Calculations on the Li_Ga-Sc_Ga complex in gallium(III) nitride (overall spin moment 1 μB when the defect charge is -1, 0 μB when it is -2) with r2SCAN (remark: such barriers missed their lab check, and real ones can be far lower) yield a classical electron trapping barrier from configuration-coordinate potential energy curves, defect charge -1 before capture of 0.43 eV.

Calculations on a Ge_Ti center in anatase (titania) (overall spin moment 1 μB when the defect charge is +1, 0 μB when it is 0) with HISS (remark: such barriers missed their lab check, and real ones can be far lower) yield a classical electron trapping barrier from configuration-coordinate potential energy curves, defect charge +1 before capture of 0.41 eV.

With r2SCAN, we obtain for Se on O's site in monoclinic ZrO2 in P21/c (on the O site with 3 Zr neighbours at a mean 2.09 Å, net spin 0 μB at charge +4 and 1 μB at charge +3, in a metastable form at charge +4) (remark: it has rearranged away from the named sites; one charge is never the lowest (negative U); such barriers missed their lab check, and real ones can be far lower) a classical electron trapping barrier from configuration-coordinate potential energy curves, defect charge +4 before capture of 0.96 eV and an Eb (Marcus), electron capture, q = +4 of 0.28 eV.

With r2SCAN, we obtain for the Mg_Si-Mg_Si complex in 4H-silicon carbide (hexagonal and quasi-cubic Si sites, net spin 3 μB at charge -1 and 2 μB at charge -2, metastable configuration at charge -2) (remark: the spin is unsure; the pair isn't bound at some charges; from an extrapolated curve; such barriers missed their lab check, and real ones can be far lower) a classical hole capture barrier at charge -2 from the configuration coordinate diagram of 0.89 eV.

With HSE06, we obtain for Zn on Ga's site next to a vacancy of Ga in InGaZnO4 in P2/m (with its cations ordered, net spin 4 μB at charge +2 and 3 μB at charge +1) (remark: the same atoms are lower as another defect; such barriers missed their lab check, and real ones can be far lower) a classical hole capture barrier at charge +1 from the configuration coordinate diagram of 0.12 eV.

With HISS, we obtain for Si on Y's site in cubic Y2O3 in Ia-3 (on the Y site with 6 O neighbours at a mean 2.28 Å, net spin 0 μB at charge -1 and 1 μB at charge -2, in a metastable form at charge -2) (remark: it has rearranged away from the named sites; from an extrapolated curve; such barriers missed their lab check, and real ones can be far lower) a classical electron trapping barrier from configuration-coordinate potential energy curves, defect charge -1 before capture of 0.28 eV and an Eb (Marcus), electron capture, q = -1 of 0.28 eV.

Calculations on Ge on Si's site next to interstitial H in alpha-quartz SiO2 in P3221 (net spin 1 μB at charge 0 and 0 μB at charge -1) with HSE06 (remark: it has rearranged away from the named sites; one charge is never the lowest (negative U); such barriers missed their lab check, and real ones can be far lower) yield a classical electron trapping barrier from configuration-coordinate potential energy curves, defect charge 0 before capture of 0.69 eV, an Eb (Marcus), electron capture, q = 0 of 0.36 eV and a nonradiative hole capture barrier in the Marcus approximation, charge state -1 before capture of 1.16 eV.

Calculations on a C_O center in o-hafnia in Pca21 (O site in a shell of 4 Hf, mean radius 2.18 Å, charge states +2 and +1 with net moments of 0 μB and 1 μB respectively, the +1 state being metastable) with HISS (remark: it has rearranged away from the named sites; from an extrapolated curve; such barriers missed their lab check, and real ones can be far lower) yield a classical electron trapping barrier from configuration-coordinate potential energy curves, defect charge +2 before capture of 0.07 eV.

With DD-r2SCAN, we obtain for the Ga_Al-V_O complex in corundum (aluminum oxide) (overall spin moment 1 μB when the defect charge is -1, 0 μB when it is -2) (remark: such barriers missed their lab check, and real ones can be far lower) a classical electron trapping barrier from configuration-coordinate potential energy curves, defect charge -1 before capture of 0.00 eV and an Eb (Marcus), electron capture, q = -1 of 0.00 eV.

With r2SCAN, we obtain for the B_Ge-V_Ge complex in zinc-blende SiGe in F-43m (ordered compound, not a random alloy, M_tot(q = 0) = 1 μB, M_tot(q = -1) = 0 μB) (remark: the same atoms are lower as another defect; the spin is unsure; a lower electronic state was found; the carrier changes its orbital on the way; from an extrapolated curve; such barriers missed their lab check, and real ones can be far lower) a classical hole capture barrier at charge -1 from the configuration coordinate diagram of 0.00 eV and a nonradiative hole capture barrier in the Marcus approximation, charge state -1 before capture of 0.00 eV.

With HISS, we obtain for the Ge_Al-V_N complex in aluminum nitride (overall spin moment 0 μB when the defect charge is +2, 1 μB when it is +1) (remark: from an extrapolated curve; such barriers missed their lab check, and real ones can be far lower) a classical electron trapping barrier from configuration-coordinate potential energy curves, defect charge +2 before capture of 1.09 eV.

With r2SCAN, we obtain for the Al_Si-V_N complex in β-silicon nitride (N site with Si coordination number 3 and average bond distance 1.73 Å, supercell moment 0 μB for charge 0, 1 μB for charge -1) (remark: from an extrapolated curve; such barriers missed their lab check, and real ones can be far lower) a classical electron trapping barrier from configuration-coordinate potential energy curves, defect charge 0 before capture of 0.23 eV.

Calculations on Pd on Ga's site in CuAu-I ordered InGaAs2 in P-4m2 (net spin 1 μB at charge 0 and 0 μB at charge -1) with HSE06 (remark: from an extrapolated curve; such barriers missed their lab check, and real ones can be far lower) yield a classical hole capture barrier at charge -1 from the configuration coordinate diagram of 0.10 eV.

Calculations on a vacancy of As in zinc-blende AlAs in F-43m (net spin 1 μB at charge 0 and 0 μB at charge -1) with HISS (remark: one charge is never the lowest (negative U); such barriers missed their lab check, and real ones can be far lower) yield a classical electron trapping barrier from configuration-coordinate potential energy curves, defect charge 0 before capture of 0.03 eV, an Eb (Marcus), electron capture, q = 0 of 0.03 eV and a nonradiative hole capture barrier in the Marcus approximation, charge state -1 before capture of 0.33 eV.

Calculations on a Cl_Se center in 2H-tungsten diselenide (overall spin moment 0 μB when the defect charge is +1, 1 μB when it is 0) with HSE06 (remark: from an extrapolated curve; such barriers missed their lab check, and real ones can be far lower) yield a classical electron trapping barrier from configuration-coordinate potential energy curves, defect charge +1 before capture of 0.00 eV.

Calculations on Au on Si's site next to interstitial Si in diamond cubic Si in Fd-3m (net spin 1 μB at charge 0 and 0 μB at charge -1, in a metastable form at charge 0) with HSE06 (remark: it has rearranged away from the named sites; one charge is never the lowest (negative U); the carrier changes its orbital on the way; one vibration describes it poorly; such barriers missed their lab check, and real ones can be far lower) yield a classical electron trapping barrier from configuration-coordinate potential energy curves, defect charge 0 before capture of 0.06 eV and an Eb (Marcus), electron capture, q = 0 of 0.01 eV.